We ran vdW-DF-C09 on the (10-10) surface of wurtzite indium mononitride (12.3 Å film) (remark: doubtful: it includes the strain energy of another functional's geometry) and found that its surface energy σ is 1.54 J m-2.
We ran DFT (PBEsol) on the (100) surface of TiIrO4 (space group Cmmm) (9.6 Å film) and found that its work function Φ is 5.93 eV.
When Sb substituting for Sn (9-fold site) in NaSn5 (space group P-421m) (1 in 20) is calculated with r2SCAN meta-GGA (remark: doubtful), the substitution energy is -0.07 eV.
When NbTaLi16P8O (space group R3, #146) is calculated with DFT (PBEsol), the mass per unit volume is 2.543 g/cm3, the average nearest-neighbor distance is 2.335 angstrom, the cell length a is 7.012 angstrom, the lattice parameter c is 29.85 angstrom, the average distance from Ta to its 4 nearest neighbors is 2.362 angstrom and the average distance from Nb to its 4 nearest neighbors is 2.362 angstrom.
When neutral Li at an interstitial site in Ga2Sc2SiO8 (space group C2/m, #12) (39-atom cell, from the pure elements) is calculated with r2SCAN meta-GGA (remark: doubtful: it includes the strain energy of another functional's geometry), the energy of formation is -0.16 eV.
We ran r2SCAN+rVV10 on a freestanding sheet of SnZrS4 (space group P2/m, #10) (2 layers) and found that its VBM depth below vacuum is 6.93 eV.
We ran r2SCAN meta-GGA on In4P2AsSb (space group P-42m, #111) and found that its cell length a is 6.115 angstrom and its lattice parameter c is 6.128 angstrom.
When neutral H at an interstitial site in ZnMgF4 (space group Cmmm, #65) (under -2% of biaxial strain in the (001) plane ({001} on the underlying tetragonal axes), 24-atom cell) is calculated with HSE06@PBE (remark: doubtful), the calculated largest energy gap near the Fermi level is 3.275 eV.
When As4S3Se3 (space group Cm, #8) is calculated with PET-OMat-S+D3(BJ) (machine-learned potential), the average volume per atom is 22.0 Å3/atom.
We ran RPBE on the (001) surface of rutile hafnium(IV) oxide (8.0 Å film) (remark: doubtful: it includes the strain energy of another functional's geometry) and found that its surface energy σ is 1.85 J m-2.
Experiment gives SiO2 (amorphous) an electron affinity of 0.9 eV (298 K). When the (0001) surface of α-quartz silicon(IV) oxide (9.1 Å film) is calculated with RPBE+D3, the electron affinity is 4.34 eV.
When a neutral Al vacancy (site 1 of 2) in Sc5Al3N8 (space group Cmm2) (32-atom cell, from the pure elements) is calculated with DFT (PBEsol), the energy of formation is 8.00 eV.